Compound; Symmetry; Case; Method; Remark; Result
RuCoNi; C2/m, No. 12; -; r2SCAN+rVV10; -; "electronic density of states near the Fermi level (within about 0.2 eV) 1.206 states/eV per atom; spin polarization near E_F -13.37 %; largest local magnetic moment (spin contribution) 1.970 μB"
Ti₅NbAl₆; Immm, No. 71; (0 0 1) surface, film thickness 17.8 Å; r2SCAN+SOC; -; electron work function 4.04 eV
Ti3FeN; Cmcm; (110) surface, 11.4 Å film; PBEsol; -; γ_surf 2.52 J/m^2
BaHfSn₂O₇; C2, No. 5; -; mBJ; -; effective mass of electrons 0.54 m_e
IrGa₂O₆; Pnnm, No. 58; (0 1 0) surface, film thickness 10.3 Å; r2SCAN+D3(BJ); -; electronic density of states near the Fermi level (within about 0.2 eV) 0.482 states/eV per atom
LaAlGe₂; -; (001)-oriented film, ca. 7 Å thick, in the ordered crystal's own setting, outermost Al sites occupied by Cu; vdW-DF-C09; -; electronic density of states near the Fermi level (within about 0.2 eV) 0.453 states/eV per atom
Sr₂Pd₂Ga; -; (100)-oriented film, ca. 10 Å thick, in the ordered crystal's own setting, outermost Sr sites occupied by Eu; HSE06; -; net spin moment 1.44 μB/atom
ordered Sn₀.₅Ge₀.₅Si₂C₂; Cm, No. 8; -; r²SCAN; -; V/N 13.1 Å3/atom
Ag₂Pd₃Sn; C2/m, No. 12; (0 1 0) surface, film thickness 6.2 Å; r²SCAN; -; "mean distance to the closest neighbouring atom 2.735 angstrom; film thickness (nucleus to nucleus) 4.380 angstrom; shortest nearest-neighbor distance 2.653 angstrom"
K2BC3N3; Fdd2; (010) surface, 13.3 Å film; r²SCAN; -; γ_surf 0.22 J/m^2
Hf₂TiSnS₈; C2/m, No. 12; atomically thin sheet, 1L nanosheet; r²SCAN; -; direction-averaged hole mass m_h (harmonic mean) 0.361 m_e
YInZnS₃; Cmcm, No. 63; Cd atom occupying a Zn lattice site (CdZn), 1/6 substitution; PET-MAD-S 1.6 (machine-learned potential); -; energy of substitution 0.58 eV
La₂OSe₂; Cmc2₁, No. 36; (1 1 0) surface, film thickness 8.0 Å; optPBE-vdW; -; VBM depth below vacuum 5.20 eV
MgPb7Se8; C2/m; -; PBEsol; -; formation energy from the elements -0.61 eV/atom
ordered RbTe₀.₅Se₀.₅S₂; P1, No. 1; -; HSE06; -; Debye temperature (elastic) 137.1 K
Sr₄RuFeO₈; Cmmm, No. 65; neutral Sr self-interstitial (Srᵢ), 28-atom supercell, referenced to the pure elements; OFR2; doubtful: it includes the strain energy of another functional's geometry; defect formation enthalpy ΔH_f 1.11 eV
HgSbAs; P3m1, No. 156; (112̄0) surface, film thickness 9.9 Å; HSE06; -; VBM depth below vacuum 4.62 eV
PdPt₃Te₇Se; P1, No. 1; -; PBEsol; -; "E_mix (ref. PdPt₃Se₈ and PdPt₃Te₈, both R3̄) 4.363 meV atom⁻¹; isotropic Poisson ratio (VRH) 0.358; polycrystalline longitudinal elastic wave velocity v_l 3.876 km/s; polycrystalline shear wave velocity 1.821 km/s; Debye temperature (elastic) 214.0 K"
Y₃AuZn₂Al₃; P6̄2m, No. 189; -; MACE-MPA-0 (machine-learned potential); -; V/N 20.7 Å3/atom
FeIrGa; P6̄2m, No. 189; neutral O interstitial (Oᵢ), 27 atoms per supercell; HSE06; -; "electronic density of states near the Fermi level (within about 0.4 eV) 0.180 states/eV per atom; spin polarization near E_F 33.07 %; total magnetization of the cell 32.01 μB; largest local magnetic moment (spin contribution) 3.485 μB"
Sr₂Bi₂NiTe₂O₁₂; R3̄, No. 148; -; SevenNet-l3i5 (machine-learned potential); -; bulk elastic modulus 94 GPa
Ta2W4GaB7; C2; -; r²SCAN; -; V/N 10.6 Å3/atom
Ti5Ge3O; P63/mcm; -; LDA; -; electronic density of states near the Fermi level (within about 0.4 eV) 0.586 states/eV per atom
Ta₃MoAsP₃; Amm2, No. 38; vanadium atom occupying a Mo lattice site, with 25% vanadium; HISS; -; electronic density of states near the Fermi level (within about 0.4 eV) 0.241 states/eV per atom
YFeC; P4₂/mmc, No. 131; Sr atom occupying an Y lattice site (SrY), 1/8 substitution; PBEsol+SOC; -; "electronic density of states near the Fermi level (within about 0.4 eV) 0.871 states/eV per atom; largest local magnetic moment (spin contribution) 1.533 μB; maximum absolute local orbital moment 0.055 μB"
Ti₆Al₂N; Fm3̄m, No. 225; neutral Ti vacancy (VTi), 36-atom supercell, referenced to the pure elements; PBEsol; -; defect formation enthalpy ΔH_f 2.58 eV
ordered Ba₀.₈Ca₀.₂F₂; I4/m, No. 87; -; PET-MAD-S 1.6 (machine-learned potential); -; softest optical mode frequency at q = 0 (negative if unstable) 88.98 cm-1
InBiO₂; -; (101̄0)-oriented film, ca. 9 Å thick, in the ordered crystal's own setting, outermost Bi sites occupied by Sb; rev-vdW-DF2; -; electron work function 4.54 eV
K6Pt3Ge2C16N18; P1; close pair; r²SCAN; -; defect–defect interaction energy (negative if attractive) 0.020 eV
NaScIn2Cl6; R3; neutral Sc-on-In antisite (site 1 of 2), 30-atom cell; PBEsol+SOC; doubtful: the moment doesn't fit the electron count, so bands are partly filled on this k-mesh; "total magnetization of the cell 1.66 μB; largest local magnetic moment (spin contribution) 0.587 μB; maximum absolute local orbital moment 0.029 μB"
Fr₂Zn₂Te₃; C2/m, No. 12; (0 1 0) surface, film thickness 6.7 Å; r²SCAN; doubtful: the cell's symmetry or starting geometry may have kept it from a lower structure; electron affinity χ 2.23 eV
titanium orthosilicate (TiSiO₄); P2₁/c, No. 14; (0 0 1) surface, film thickness 9.5 Å; HSE06; -; γ_surf 1.13 J/m^2